First-principles data

Q: What does DFT (LDA) give for Nb4C3N (Pm-3m, #221) (remark: doubtful)?
A: The electronic DOS in a window of about ±0.2 eV centered on the Fermi energy is 0.367 states/eV per atom.

Task: estimate the WC result for PbGeCSi (Pm, #6) (remark: doubtful).
Answer: electronic DOS in a window of about ±0.2 eV centered on the Fermi energy 0.209 states/eV per atom